Si(100)-(2×1), with one H on each dimer atom, etch step (*Si)2(*SiH)SiF + HF(g) + H2O(g) → (*Si)2SiF2 + *SiH2 + H2O(g) (HF breaking the Si-Si dimer bond, with H2O as the proton's relay), 1.18 nm² cell; transition-state theory on HSE06-D3(BJ)//r2SCAN+rVV10 (remark: r2SCAN+rVV10 missed its lab check on barriers); lg(k/s⁻¹) at 25 °C, reactant already adsorbed -7.1; lg(k/s⁻¹) at 250 °C, reactant already adsorbed 0.9
α-cristobalite SiO2(101) with 2.4 OSiMe3 and 2.4 OH per nm², reaction O-H* + ZnEt2 → O-ZnEt* + C2H6 (first ligand exchange), 1.63 nm² cell; transition-state theory on rev-vdW-DF2//r2SCAN+rVV10 (remark: r2SCAN+rVV10 missed its lab check on barriers); lg(k/s⁻¹) for passage over the barrier from the adsorbed state at 300 °C 5.2; lg(k/s⁻¹) for passage over the barrier from the adsorbed state at 400 °C 6.2